formula	space group	system	functional	remark	result
Ta→Al substitution (Ta in place of Al) at the Σ3 (111)[11̄0] symmetric tilt GB in CsCl-structure NiAl	-	Al substitutional site, 1.8 Å off the boundary plane, 1 solute/0.57 nm²	r2SCAN	not checked against measurements	solute binding energy relative to a substitutional site in bulk NiAl, negative if bound -0.52 eV
interstitial fluorine just below the Al/Ir-terminated (110) surface of IrAl	-	F coverage 5.9 atoms/nm² (3 per cell), most weakly bound atom at its most stable site 2.15–4.3 Å below the surface, the rest staying adsorbed	rev-vdW-DF2	a whole plane shifted sideways, so it may depend on the slab's size; metastable, as a structure with a displaced host atom lies over 1 eV lower	lowest of three vibrational eigenfrequencies with only the F atom free to move 266 cm-1; second lowest of the three F normal-mode frequencies in a rigid host 341 cm-1; F local vibrational mode (LVM) frequency, highest of three, host frozen 494 cm-1
reaction Rh(cod)(Cp)* → Rh(cyclo[CCHCHCHCH])(cod)* + H* on Rh(211) precovered with 7.3 CO per nm²	-	1.78 nm² cell, cod: 1,5-cyclooctadiene	harmonic transition-state theory on r2SCAN+rVV10//rev-vdW-DF2	the same calculation in rev-vdW-DF2 missed its lab check on clean surfaces' barriers; an adsorbate's ring lies on the surface, and has nearly left its metal; the slab's lower magnetic state isn't used; may be too fast, as any rise to the separated fragments isn't counted	log10 of the forward rate constant in s⁻¹ at 200 °C 4.4; log10 of the forward rate constant in s⁻¹ at 300 °C 5.9; log10 of the forward rate constant in s⁻¹ at 400 °C 6.9
the reaction MoO2F2(g) + 1/3 CH3CH(CH3)OH(g) → Mo(s) + CO2(g) + 1/3 H2O(g) + 2 HF(g)	-	-	RPBE//rev-vdW-DF2	this method missed its lab check, putting depositions too far uphill	ΔE_rxn (electronic) 1.87 eV; free energy of reaction, ΔG_r, at 200 °C and a partial pressure of 1 bar for each gas 0.62 eV; free energy of reaction, ΔG_r, at 300 °C and a partial pressure of 1 bar for each gas 0.37 eV; free energy of reaction, ΔG_r, at 400 °C and a partial pressure of 1 bar for each gas 0.12 eV
HfSiO₄	I4₁/amd	F(O)–Al(Si) pair, charge -1, spin 1/2, about Cs symmetry, nucleus: Si with 4 O at 1.60 to 1.63 Å, 3.6 Å from the atom with the most spin	DD-PBE0 on HSE06 geometries	this charge is never the stable one; the isotropic part lacks core polarization	Fermi-contact hyperfine coupling a for silicon-29 -0.47 MHz; ²⁹Si anisotropic HFCC A_aniso (A∥ = A_iso + 2A_aniso) -1.03 MHz
YSi	Cmcm	random distribution of Si on the Y sublattice, Y-site fraction 12%, overall site fraction 6.2/100	PBEsol	many defects may have changed form on relaxing	minimum Y–Y nearest-neighbor distance 3.39 Å; minimum interatomic distance r_min for Y-Si pairs 2.77 Å; minimum Si–Si nearest-neighbor distance 2.25 Å
an O vacancy near the interface of amorphous Al2O3 on amorphous SiO2	-	2.6 Å into the amorphous Al2O3 from interface 1, total charge +2, reaction: H in the O vacancy + H on a nearby anion → the vacancy + H2	r2SCAN + transition-state theory with a kT/h prefactor	one path at one site in one model; the H2 is bound to the site; not checked against measurements	log₁₀ of the forward reaction rate (s⁻¹) including zero-point energy at 125 °C 10.1; log₁₀ of the forward reaction rate (s⁻¹) including zero-point energy at 400 °C 11.5
amorphous 1:1:4 indium-gallium-zinc oxide	-	H atom (of a hydroxyl; nearest O at 0.965 and 2.67 Å; its O has Zn at 2.05 Å (which has 4 O), Zn at 2.12 Å (5 O), Zn at 2.13 Å (5 O)) at interstitial H (charge -1; as a hydroxyl; nearest metals Zn at 2.5 Å, Zn at 2.5 Å, In at 2.7 Å, Zn at 2.7 Å and Zn at 2.8 Å)	LAK on r2SCAN geometries	such values missed their lab check, which had only other elements; a learned potential made the glass; metals trap two of the electrons, and in HSE06 such forms are almost never as stable as charge +1; includes a lasting rearrangement of the glass	²H C_Q 0.306 MHz; electric field gradient asymmetry parameter 0.03
P-4m2 phase of Si₃Ge with zinc substituted for 2.08% of its silicon atoms (7.5×10²⁰ dopants per cm³)	-	ordered alloy, charge-neutral dopants repeated periodically, Si_2Ge_2-coordinated site, cell at the pristine-host r2SCAN lattice, site symmetry mm2 (C2v), spin-orbit omitted	TASK on r2SCAN geometries	not checked against measurements; another form is close in energy, and other methods may prefer it; one dopant per cell can't show mixed charge states	number of free holes contributed by each dopant atom 2
AlN	F4̄3m	sheared along [1̄1̄2] on (111), cell otherwise free to relax	r2SCAN	-	volumetric strain at a shear strain of 1.4% 0.0 %; volumetric strain at a shear strain of 3.5% 0.0 %; volumetric strain at a shear strain of 7% -0.1 %; volumetric strain at a shear strain of 10.5% -0.2 %; volumetric strain at a shear strain of 14% -0.4 %; volumetric strain at a shear strain of 17.5% -0.6 %
trimethylsilylated α-cristobalite SiO₂(101) (2.4 OSiMe3/nm², 2.4 OH/nm²)	-	one impact of a neutral 25 eV Ar atom, normal incidence, aimed 0.1 Å from the highest Si atom, on a line passing 0.87 Å from H 2.2 Å above the top and 1.28 Å from C 1.2 Å above the top, slab at 0 K	r2SCAN molecular dynamics	the total energy wasn't well conserved; one trajectory, not a mean	maximum recoil energy of any Si target atom 3.72 eV; maximum recoil energy of any O target atom 2.42 eV; maximum recoil energy of any H target atom 1.51 eV; maximum recoil energy of any C target atom 4.50 eV
reactant complex of the gas-phase insertion MoH2(EtCp)2 + SiF2 → MoH(SiHF2)(EtCp)2	-	S = 0	r2SCAN-D4//ωB97X-D3(BJ)	not checked against measurements	enthalpy minus the summed enthalpies of the isolated reactants, all at 298 K -64.4 kJ mol⁻¹
Si(100)-(2×1):Br with one Br per dimer Si atom	-	one impact of a neutral 75 eV Ar atom, perpendicular impact 0.1 Å from the topmost atom (Br), trajectory 0.10 Å from Br at +2.1 Å relative to the top and 0.70 Å from Si at the top, substrate T = 0 K, depth referenced to the highest host atom, negative values above it	r2SCAN molecular dynamics	one trajectory, not a mean	kinetic energy (KE) of the substrate atoms at a simulation time of 25 fs 54.38 eV; kinetic energy (KE) of the substrate atoms at a simulation time of 33.2 fs 58.16 eV; kinetic energy (KE) of the substrate atoms at a simulation time of 42.1 fs 55.08 eV; kinetic energy (KE) of the substrate atoms at a simulation time of 83.1 fs 33.79 eV; kinetic energy (KE) of the substrate atoms at a simulation time of 544.6 fs 13.05 eV
hydroxylated wurtzite ZnO(0001), with 5.6 bridging OH per nm²	-	O atom (bonded to 2 H, and to Zn of the surface; donating 2 H bonds to O) of intact adsorbed H2O, coverage 0.92 per nm²	r2SCAN on r2SCAN+rVV10 geometries	the slab has an unscreened polarization field; a bond of the surface opens	ground-state Bader charge of O -1.35 e; atoms-in-molecules (AIM) charge on O with the core vacancy present and its charge counted -0.84 e; adsorbate's uptake of Bader electrons in response to core ionisation (overstates the charge transfer) 0.28
Ta₄N₅	I4/m	Auᵢ defect	optB86b-vdW on r2SCAN geometries	not checked against measurements; a lower, disordered structure isn't counted	dissolution energy of Au, referenced to bulk Au 5.85 eV
reaction Mo(OH)Cl₄* → MoCl₄* + OH* on Mo/Si-terminated tetragonal MoSi₂(110)	-	-	r2SCAN+rVV10//rev-vdW-DF2	the same calculation in rev-vdW-DF2 missed its lab check	forward barrier E_a,fwd, referenced to the adsorbed reactant 0.84 eV